DFT results

Q: What does BEEF-vdW give for PdSb2Sc2 (space group R3m, #160) (compare: mixture)?
A: The energy of formation ΔEf at the BEEF-vdW level is -0.885 eV atom⁻¹, the BEEF-vdW ensemble spread in E_form is 0.176 eV atom⁻¹, the ensemble error estimate for the energy with respect to the mixture of competing phases is 9 meV atom⁻¹ and the proportion of ensemble members predicting it to be more stable than the competing-phase mixture is 0.00 %.